Task: estimate the DFT-r2SCAN result for TlY2BiO7 in P21/c.
Answer: density ρ 7.57 g cm⁻³, energy relative to competing phases 34 meV per atom and cohesion energy 5.20 eV/atom

Q: What does DFT-r2SCAN give for Ti2Au in I4/mmm?
A: The shear modulus μ is 59 GPa and the Young's modulus E is 157 GPa.

Q: What does DFT-r2SCAN give for willemite (Zn2SiO4)?
A: The net spin moment is 0.00 Bohr magnetons per atom.

Q: What does DFT-HSE06 give for KEr2CuS4 in Cmcm (remark: 4f levels left out)?
A: The computed direct band gap is 2.12 eV.

Q: What does r2SCAN+rVV10 give for In3Nb4O8 in P-6m2?
A: The E_f is -2.15 eV/atom.

Q: What does r2SCAN+rVV10 give for K4PbF6 in R-3c?
A: The net spin moment is 0.00 Bohr magnetons per atom.

Q: What does DFT-r2SCAN give for HfZrN in P3m1?
A: The net spin moment is 0.07 Bohr magnetons per atom.

Task: estimate the r2SCAN+rVV10 result for Cs2Rb2CaIn2As4 in Pccm.
Answer: E_f -0.72 eV/atom